First-principles data

According to DFT-r2SCAN, a Zn atom (bonded to 4 O; 2.56 Å from the defect) at an O vacancy holding two H (charge 0; as two H on metals; the missing O was bonded to 3 In and 1 Zn; nearest metals In at 1.8 Å, Zn at 2.0 Å, In at 2.2 Å, In at 2.6 Å and Ga at 3.5 Å) in amorphous InGaZnO4 (remark: not checked against measurements; a learned potential made the glass; includes a lasting rearrangement of the glass; with the core hole its sign may differ) has an initial-state Zn 1s binding-energy shift (relative to its element's mean in the defect-free film) of 0.48 eV and an initial-state Zn 1s binding-energy shift (relative to the same atom without the defect) of 0.14 eV.